Simulation summary

Q: What does DFT-PBEsol give for BaCdF2Cl2 in R-3m, #166?
A: The energy of formation is -2.1 eV/atom.

Q: What does r²SCAN+rVV10 give for GaAlNSb in P3m1 (remark: doubtful: differences from other cells or methods may come from unequal k-meshes, smearings or other settings; without LO-TO splitting)?
A: The top optical phonon is 686 cm-1.

Q: What does PBE+D3(BJ) give for WSSe in P-3m1, #164 (uniaxial [11-20] strain of -0.75%)?
A: The lowest optical phonon at the zone centre (negative if imaginary) is 27.91 cm⁻¹, the mean electronic relative permittivity is 12.38 and the long-wavelength refractive index (mean over directions) is 3.518.

Q: What does DFT (r2SCAN) give for Ga3SbS4 in I4/mmm, #139 (-1.5% equibiaxial strain in (001))?
A: The volume is 19 Å³/atom.

As measured, ZnS (phase not stated) has an electronic permittivity of 5.2 (optical dielectric constant). As measured, ZnS (wurtzite, P63mc) has a size of the birefringence of 0.004 (single crystal, at 1400 nm). As measured, ZnS (zincblende, F-43m) has a refractive index of 2.25 (at 10600 nm).
Q: What does DFT-PBEsol give for wurtzite ZnS in P63mc (started as wurtzite)?
A: The lowest optical phonon at the zone centre (negative if imaginary) is 69.10 cm⁻¹, the mean electronic relative permittivity is 6.021, the long-wavelength refractive index (mean over directions) is 2.454 and the birefringence (extraordinary less ordinary index) is 0.026.

Task: estimate the DFT-PBE result for Ni3O2F4 in Pmn2_1, #31 (remark: not the ground state).
Answer: energy of formation -1.3 eV/atom

Q: What does DFT-PBE give for La3BiAl2O9 in P4/mmm, #123?
A: The density is 6.843 g/cm³, the mean distance to the nearest neighbour is 2.101 Å, the lattice constant a is 4.100 Å, the lattice constant c is 11.89 Å and the mean distance from the Bi site to its 6 nearest neighbours is 2.142 Å.

Task: estimate the DFT-PBE result for GaAl2PAs2 in P3m1, #156 (+0.75% equibiaxial strain in (0001)).
Answer: lowest optical phonon at the zone centre (negative if imaginary) 67.95 cm⁻¹

Task: estimate the DFT (r2SCAN) result for Hf2SnSiO8 in I-4m2 (remark: doubtful: it includes the strain energy of another functional's geometry).
Answer: energy of formation -3.0 eV/atom

Task: estimate the DFT-PBEsol result for ZrW2MoN4 in P2/m, #10 (uniaxial [100] strain of -0.8%).
Answer: lattice constant a 4.948 Å, lattice constant b 2.894 Å, lattice constant c 5.773 Å, density 12.27 g/cm³, mean distance to the nearest neighbour 2.169 Å and shortest distance from Zr to its first shell of neighbours 2.249 Å

Q: What does PW91 give for Sn3Ge in P-4m2 (-2.4% biaxial strain in the (001) plane)?
A: The density of states within about 0.2 eV of the Fermi level is 0.091 states/eV per atom, the energy relative to the unstrained cell is 8.134 meV/atom and the mean in-plane stress, positive in tension is -1.674 GPa.

Q: What does DFT-PBE give for a two-dimensional (2D) nanosheet of Sn3Se4S2?
A: The electron affinity is 5.2 eV.

Q: What does rSCAN give for MoSi in Cmmm, #65 (at the lattice parameters of TiSi)?
A: The calculated band gap is 0.0 eV.

Q: What does DFT-PBEsol give for Hf3Nb3C4 in P3m1, #156?
A: The volume is 14 Å³/atom.

Q: What does DFT-PBE give for NaNbOH3 in P-1, #2 (pressure: 6 GPa)?
A: The density is 3.773 g/cm³, the mean distance to the nearest neighbour is 1.930 Å, the shortest distance from Na to its first shell of neighbours is 2.072 Å, the longest distance from Na to its first shell of neighbours is 2.385 Å and the change in volume is -17.07 %.

Task: estimate the DFT-PBEsol result for Mg2CdO3 in C2/m, #12 (-1.5% equibiaxial strain in (100)).
Answer: mean electron mass 0.27 m_e

Q: What does DFT-PBEsol give for a two-dimensional (2D) nanosheet of WReO6 (at the lattice parameters of WMoO6)?
A: The mean distance to the nearest neighbour is 1.812 Å, the height between the outermost atoms is 6.299 Å and the mean distance from the Re site to its 5 nearest neighbours is 1.870 Å.

Task: estimate the PBE+U result for AgFeZrF7 in Cmcm, #63.
Answer: net moment 0.4 μB/atom

Q: What does DFT (r2SCAN) give for Ga3AlP4 in Cm, #8 (+1% equibiaxial strain in (010))?
A: The lattice constant a is 12.92 Å, the lattice constant b is 3.839 Å, the lattice constant c is 6.748 Å, the density is 3.628 g/cm³, the mean distance to the nearest neighbour is 2.368 Å and the shortest distance from Ga to its first shell of neighbours is 2.368 Å.

Task: estimate the DFT (r2SCAN) result for ZnSnPAs in Pmm2.
Answer: lattice constant a 4.073 Å, lattice constant b 4.080 Å, lattice constant c 5.743 Å, density 5.045 g/cm³ and mean distance to the nearest neighbour 2.441 Å

Task: estimate the DFT-PBE result for L12 Pd3Pt in Pm-3m (remark: doubtful).
Answer: mean Fermi velocity 2.466 10⁵ m/s

Task: estimate the DFT-PBE result for Li2Mg4PtNi in R-3m, #166.
Answer: density of states within about 0.2 eV of the Fermi level 0.420 states/eV per atom

Task: estimate the DFT-PBEsol result for WMoN2 in P-3m1, #164 (+2% equibiaxial strain in (0001)).
Answer: volume 10 Å³/atom

Task: estimate the DFT (r2SCAN) result for ScNiP in F-43m, #216.
Answer: bulk modulus 140 GPa

Q: What does DFT-PBE give for SrCaO2 in R-3m, #166 (pressure: 2 GPa) (remark: without LO-TO splitting)?
A: The top optical phonon is 446 cm-1.

Q: What does DFT-PBEsol give for Si2CO6 in C222, #21?
A: The lowest optical phonon at the zone centre (negative if imaginary) is -145.5 cm⁻¹.

Q: What does PET-OMat-S (machine-learned potential) give for Hf3Zr2C5 in R-3m, #166 ([0001], [1-100] shear strain component = +1.8%)?
A: The energy relative to the unstrained cell is 2.243 meV/atom and the shear stress is 3.147 GPa.

Q: What does DFT-PBE give for Ba3Mg2Bi3 in P-4m2, #115 (pressure: 6 GPa) (remark: doubtful: the average over energy may be far from the value at the Fermi level itself, and can even change the other way)?
A: The density of states within about 0.2 eV of the Fermi level is 0.381 states/eV per atom.

Q: What does DFT-PBE give for Ge3Si3N8 in C2, #5 (-1.2% equibiaxial strain in (010))?
A: The mean electron mass is 0.36 m_e.

Task: estimate the HSEsol result for HgSnGeO in R3m, #160.
Answer: calculated band gap 0.0 eV

Task: estimate the PET-OMat-S (machine-learned potential) result for La2ScInO6 in P4/mmm, #123.
Answer: lowest optical phonon at the zone centre (negative if imaginary) -169.7 cm⁻¹

Task: estimate the r²SCAN+rVV10 result for NbWP2Cl2 in P-6m2, #187.
Answer: calculated band gap 0.0 eV